Simulation summary

Crystal; Case; Functional; Remark; Result
amorphous InGaZnO_x (In/Ga/Zn molar ratio 4/2/3); "O atom (bonded to 3 In and 1 Ga; 3.34 Å from the defect) at interstitial H (charge -1; as a hydroxyl; nearest metals In at 2.6 Å, In at 2.8 Å, Zn at 2.8 Å, In at 2.9 Å and Zn at 3.0 Å)"; r2SCAN; "such values missed their lab check; a learned potential made the glass; it may ionize in a larger cell; metals trap two of the electrons, and in HSE06 such forms are almost never as stable as charge +1"; "¹⁷O quadrupolar coupling constant C_Q 2.52 MHz; electric-field-gradient (EFG) asymmetry η 0.76"
amorphous InGaZnO4 (cooled at 3 K/ps); "O atom (neighbours Ga at 1.88 Å (which has 4 O), Ga at 2.00 Å (3 O), Zn at 2.08 Å (4 O), Zn at 2.30 Å (4 O); 2.47 Å from the defect) at an O vacancy (charge 0; the missing O was bonded to 2 Ga and 2 Zn; nearest metals Ga at 1.5 Å, Zn at 1.8 Å, Zn at 1.9 Å, Ga at 2.4 Å and Zn at 3.5 Å)"; HSE06 on r2SCAN geometries; "such values missed their lab check; a learned potential made the glass; the sign means little, as η is near 1"; "¹⁷O quadrupolar coupling constant C_Q 1.98 MHz; electric-field-gradient (EFG) asymmetry η 0.97"
amorphous In-Ga oxide (In:Ga = 1:5); O atom (bonded to 1 In and 2 Ga at 1.84 to 2.07 Å) (the higher in coupling of 2 such), defect-free, quenched sample 1; r2SCAN; "such values missed their lab check; a learned potential made the glass"; "¹⁷O quadrupolar coupling constant C_Q 5.43 MHz; electric-field-gradient (EFG) asymmetry η 0.84"
amorphous In-Zn-O with In:Zn = 1:1; "O atom (bonded to 1 In and 3 Zn; 3.66 Å from the defect) at an O vacancy (charge 0; the missing O was bonded to 1 In and 3 Zn; nearest metals Zn at 1.4 Å, Zn at 1.8 Å, Zn at 1.9 Å, In at 2.3 Å and Zn at 3.0 Å)"; r2SCAN; "such values missed their lab check; a learned potential made the glass; the sign means little, as η is near 1"; "¹⁷O quadrupolar coupling constant C_Q 3.05 MHz; electric-field-gradient (EFG) asymmetry η 0.90"
amorphous In-Ga-Zn oxide (In:Ga:Zn = 2:1:1); "O atom (bonded to 2 In and 2 Zn; 3.46 Å from the defect) at an O vacancy (charge 0; the missing O was bonded to 4 In; nearest metals In at 1.9 Å, In at 2.2 Å, In at 2.6 Å, In at 2.7 Å and Zn at 3.2 Å)"; r2SCAN; "such values missed their lab check; a learned potential made the glass"; "¹⁷O quadrupolar coupling constant C_Q 2.04 MHz; electric-field-gradient (EFG) asymmetry η 0.37"
amorphous InGaZnO_x (In/Ga/Zn molar ratio 1/3/6); "O atom (bonded to 1 In, 1 Ga and 1 Zn; 2.73 Å from the defect) at an O vacancy holding one H (charge +1; as H on metal; the missing O was bonded to 1 Ga and 2 Zn; nearest metals Ga at 1.8 Å, Zn at 1.9 Å, Zn at 2.3 Å, Zn at 2.6 Å and Ga at 3.3 Å)"; HSE06 on r2SCAN geometries; "such values missed their lab check; a learned potential made the glass"; ¹⁷O quadrupolar coupling constant C_Q 4.46 MHz
amorphous InGaZnO_x (In/Ga/Zn molar ratio 2/2/1); O atom (bonded to 4 In at 2.00 to 2.62 Å), quenched structure 4, no defects; HSE06 on r2SCAN geometries; "such values missed their lab check; a learned potential made the glass"; ¹⁷O quadrupolar coupling constant C_Q 4.58 MHz
amorphous Ga-Zn-O with Ga:Zn = 5:1; "O atom (bonded to 3 Ga; 2.11 Å from the defect) at interstitial H (charge +1; as a hydroxyl; nearest metals Ga at 2.4 Å, Zn at 2.4 Å, Ga at 2.6 Å, Ga at 3.1 Å and Ga at 3.2 Å)"; r2SCAN; "such values missed their lab check; a learned potential made the glass"; "¹⁷O quadrupolar coupling constant C_Q 5.27 MHz; electric-field-gradient (EFG) asymmetry η 0.41"
amorphous In-Ga oxide (In:Ga = 3:1); "O atom (bonded to 1 In and 2 Ga; 4.00 Å from the defect) at interstitial H (charge -1; as H on metal; nearest metals In at 1.9 Å, In at 2.0 Å, In at 3.2 Å, In at 3.4 Å and In at 3.5 Å)"; r2SCAN; "such values missed their lab check; a learned potential made the glass; usually not the lowest form at this charge"; "¹⁷O quadrupolar coupling constant C_Q 5.84 MHz; electric-field-gradient (EFG) asymmetry η 0.41"
amorphous InGaZnO_x (In/Ga/Zn molar ratio 5/1/6); "O atom (bonded to 2 In and 1 Zn; 3.68 Å from the defect) at an O vacancy holding two H (charge +2; as one H on metal and a hydroxyl; the missing O was bonded to 2 In and 1 Ga; nearest metals Ga at 1.7 Å, In at 2.1 Å, Zn at 3.2 Å, In at 3.3 Å and Zn at 3.4 Å)"; r2SCAN; "such values missed their lab check; a learned potential made the glass"; "¹⁷O quadrupolar coupling constant C_Q 4.54 MHz; electric-field-gradient (EFG) asymmetry η 0.54"
amorphous InGaZnO_x (In/Ga/Zn molar ratio 3/1/1); O atom (bonded to 3 In and 1 Zn at 1.95 to 2.47 Å), quenched structure 1, no defects; r2SCAN; "such values missed their lab check; a learned potential made the glass"; "¹⁷O quadrupolar coupling constant C_Q 2.27 MHz; electric-field-gradient (EFG) asymmetry η 0.55"
amorphous In-Ga-Zn oxide (In:Ga:Zn = 5:1:3); "O atom (bonded to 2 In and 1 Zn; to 2 In, 1 Ga and 1 Zn without the defect; 1.75 Å from the defect) at an O vacancy (charge 0; the missing O was bonded to 3 In and 1 Zn; nearest metals In at 1.7 Å, In at 1.9 Å, Zn at 2.2 Å, In at 2.7 Å and In at 3.5 Å)"; HSE06 on r2SCAN geometries; "such values missed their lab check; a learned potential made the glass"; ¹⁷O quadrupolar coupling constant C_Q 3.33 MHz
amorphous InGaZnO_x (In/Ga/Zn molar ratio 1/3/2); O atom (bonded to 2 In and 2 Zn at 1.95 to 2.14 Å), quenched structure 2, no defects; HSE06 on r2SCAN geometries; "such values missed their lab check; a learned potential made the glass"; ¹⁷O quadrupolar coupling constant C_Q -2.35 MHz
amorphous In-Ga oxide (In:Ga = 1:1); "O atom (bonded to 2 In and 1 Ga; 3.42 Å from the defect) at an O vacancy (charge +2; the missing O was bonded to 2 In and 1 Ga; nearest metals In at 2.2 Å, In at 2.2 Å, Ga at 2.3 Å, Ga at 3.5 Å and Ga at 3.5 Å)"; r2SCAN; "such values missed their lab check; a learned potential made the glass"; "¹⁷O quadrupolar coupling constant C_Q 5.65 MHz; electric-field-gradient (EFG) asymmetry η 0.31"
amorphous In2O3; O atom (bonded to 4 In at 2.08 to 2.21 Å), defect-free, quenched sample 2; LAK on r2SCAN geometries; "such values missed their lab check; a learned potential made the glass"; ¹⁷O quadrupolar coupling constant C_Q 2.73 MHz
amorphous In-Ga-O with In:Ga = 2:1; O atom (bonded to 2 In and 1 Ga at 1.81 to 2.18 Å), quenched structure 1, no defects; LAK on r2SCAN geometries; "such values missed their lab check; a learned potential made the glass"; ¹⁷O quadrupolar coupling constant C_Q 4.62 MHz